When chalcopyrite silver aluminum sulfide (shear strain of +1.5% between the [110] and [001] directions) is calculated with DFT-PBEsol, the electron effective mass m* is 0.21 m_e.

When monoclinic Hf$_{2}$TiSiO$_{8}$ (P2/m) (at 9 GPa) is calculated with MS-B86bl (remark: doubtful), the electron effective mass m* is 1.27 m_e.